Within scalar-relativistic r2SCAN, an isolated neutral Mo–Xe atom pair (vs. E_cm, classical scattering on the repulsive part of V(r), lowest state found) (remark: not checked against measurements) is found to have a σ_MT(E = 100 eV) of 5.78 Å², a σ_MT(E = 300 eV) of 3.61 Å², a σ_MT(E = 1000 eV) of 1.95 Å² and a σ_MT(E = 3000 eV) of 1.05 Å².